Formula & Case & Theory & Remark & Arrhenius activation energy E$_{a}$ with the adsorbed state as initial state, T = 250 °C [eV] & log10 of the rate constant from the adsorbed state in s⁻¹ at 250 °C & log10 of the reverse rate constant in s⁻¹ at 250 °C & log10 of the reaction probability per impingement at T = 250 °C \\
\hline
AlN(0001), with NH2 on three in four of the top Al atoms and NH3 on the rest & reaction Ru(C6H6)(chd) → Ru(C6H6)* + chd (Ru(C6H6)(chd) = (benzene)(1,3-cyclohexadiene)ruthenium), 1.00 nm² cell, gas at 10 Pa & transition-state theory on rev-vdW-DF2//r2SCAN+rVV10 & this method missed its lab check on sticking probabilities; a lower path may exist; a spin crossing wasn't calculated; the path was followed in a higher electronic state; the polar slab has an unscreened field & 2.79 & -12.4 & 8.6 & -25.5 \\